Formula & Space group & Method & Result \\
\hline
Mo2IrCo & P4/mmm, #123 & DFT (r2SCAN) & mass density 13.30 g/cm^3; average nearest-neighbor distance ⟨dNN⟩ 2.685 Å; lattice parameter a 3.797 Å; lattice parameter c 3.836 Å; average of the 12 shortest interatomic distances from the Ir site 2.694 Å \\
NiZn3 & I4/mmm, #139 & DFT (r2SCAN) & mass density 8.387 g/cm^3; average nearest-neighbor distance ⟨dNN⟩ 2.554 Å; lattice parameter a 3.611 Å; lattice parameter c 7.738 Å; average of the 12 shortest interatomic distances from the Zn site 2.615 Å \\
Cd4GeSTe4 & I4mm, #107 & DFT (PBEsol) & mass density 6.614 g/cm^3; average nearest-neighbor distance ⟨dNN⟩ 2.744 Å; lattice parameter a 4.079 Å; lattice parameter c 32.13 Å; average of the 6 shortest interatomic distances from the Cd site 3.040 Å \\
PdZn2 & C2/m, #12 & DFT (r2SCAN) & mass density 9.358 g/cm^3; average nearest-neighbor distance ⟨dNN⟩ 2.632 Å; lattice parameter a 8.466 Å; b-axis lattice constant 3.931 Å; lattice parameter c 5.293 Å; conventional-cell β 107.1 degrees \\